rev-vdW-DF2 run on sublimation 1/2 Al2(hmds)2(Me)2(NH2)2(s) → AlC7H23N2Si2(g), molecular crystal, space group P21/c, 2 formula units per primitive cell, hypothetical packing copied from the Ga analogue (remark: this method missed its lab check on differences between like compounds) finished: change in zero-point vibrational energy (ZPVE) upon sublimation = -9.9 kJ mol⁻¹